Calculated properties

| Formula | Symmetry | Case | Theory | CBM depth below vacuum [eV] |
|---|---|---|---|---|
| trigonal magnesium zinc oxide (MgZnO2) | P3m1, trigonal | (11-20) surface, slab thickness = 9.9 Å | PBE | 3.68 |